Simulation summary

## α-cristobalite SiO2(101) with 4.9 single silanols per nm², reaction O-H* + SiH3(NSi2H6) → O-SiH2(NSi2H6)* + H2 (first ligand exchange), 1.63 nm² cell
r2SCAN+rVV10 results
Si–O interatomic distance for the new bond in the product structure: 1.64 Å

## Si(110) with a single fluorine atom chemisorbed on each first-layer silicon atom, etch step (*Si)(*SiF)2SiF + H2O(g) → (*Si)(*SiF)SiF(OH) + *SiHF (H2O breaking the Si-Si chain bond), 1.25 nm² cell
r2SCAN+rVV10 results
interatomic distance between the newly bonded Si and O atoms in the product: 1.65 Å
interatomic distance between the newly bonded Si and H atoms in the product: 1.51 Å

## hydroxylated m-HfO₂(1̄11) with 2.3 terminal and 2.3 bridging OH groups per nm², reaction O-SiMe2(NMe2)* + H2O → O-SiMe2(OH)* + HNMe2 (co-reactant's ligand exchange; following O-H* + SiMe2(NMe2)2 → O-SiMe2(NMe2)* + HNMe2; the grafted Si is bonded to one O of the surface), 1.31 nm² cell
r2SCAN+rVV10 results
interatomic distance of the newly created Si-O bond in the reaction product: 1.67 Å
interatomic distance of the newly created H-O bond in the reaction product: 0.97 Å